compound; symmetry; system; theory; total density of states (TDOS) at E_F [per eV per atom]
monoclinic Mo-Pd-Ag compound MoPdAg2; P2_1/m, #11; -; r2SCAN; 0.358
triclinic zirconium selenide (Zr3Se5); P-1, #2; spin-unpolarized; r²SCAN+rVV10; 0.31
triclinic silver boride (Ag3B2); P-1, #2; -; r2SCAN; 0.17
triclinic indium boride (In6B); P1, #1; -; r2SCAN; 0.21
NiCuSi2; Cmcm; -; r2SCAN; 0.20
monoclinic zirconium tungsten nitride (Zr2WN4); C2/m, #12; -; r2SCAN; 0.17
Ni2WAl; P-1; -; r2SCAN; 0.47
orthorhombic palladium silicide (Pd8Si); Cmmm, #65; -; r2SCAN; 0.878
orthorhombic RhOSe; Iba2, #45; -; r²SCAN+rVV10; 0.487
tetragonal gallium ruthenium oxide (Ga2RuO6); P4_2/mnm, #136; -; r2SCAN; 0.236
tetragonal Nb-Co compound NbCo2; I4/mmm, #139; -; r²SCAN+rVV10; 0.569
Mn3FeB16; P2/m; -; r2SCAN; 0.07
MgTi3O6; Ia-3; -; r2SCAN; 0.576
tetragonal V-Ag-Al compound V2AgAl; P4/nmm, #129; -; r2SCAN; 0.26